Within LC-ωPBE-D3(BJ)/SMD//B3LYP-D4 with no outer waters, the aqueous equilibrium [Ru(H2O)6]³⁺ + C3H2O4²⁻ ⇌ [Ru(C3H2O4)(H2O)4]⁺ + 2 H2O (ligand, in any protonation state: malonate) (remark: the same calculation in ωB97M-V/SMD missed its lab check; the method's mean absolute error on like measurements is 8.8 log units) is found to have a log10 of the association constant at 25 °C of 27.1.
the reaction [Ru(H2O)6]³⁺ + C3H3N2⁻ ⇌ [Ru(C3H4N2)(OH)(H2O)4]²⁺ + H2O in aqueous solution (ligand, in any protonation state: pyrazole) was studied in r2SCAN-D4/SMD//B3LYP-D4 with no outer waters (remark: the same calculation in ωB97M-V/SMD missed its lab check; the method's mean absolute error on like measurements is 8.8 log units), where its log10 of the association constant at 25 °C equals 37.0.
the reaction [Mn(H2O)6]³⁺ + NH3 ⇌ [Mn(NH3)(H2O)5]³⁺ + H2O in aqueous solution was studied in ωB97M-V/SMD//B3LYP-D4 with 12 explicit outer waters (remark: this method missed its lab check; the method's mean absolute error on like measurements is 1.8 log units), where its log10 of the association constant at 25 °C equals 6.5 and its standard reaction free energy ΔG° at 25 °C equals -37.3 kJ mol⁻¹.
the aqueous binding of C6H4O2²⁻ to [Mg(H2O)6]²⁺ yielding [Mg(C6H4O2)(H2O)4] + 2 H2O (ligand, in any protonation state: catecholate) was studied in ωB97M-V/C-PCM//B3LYP-D4 with no outer waters (remark: the same calculation in ωB97M-V/SMD missed its lab check), where its log10 of the association constant at 25 °C equals 28.9.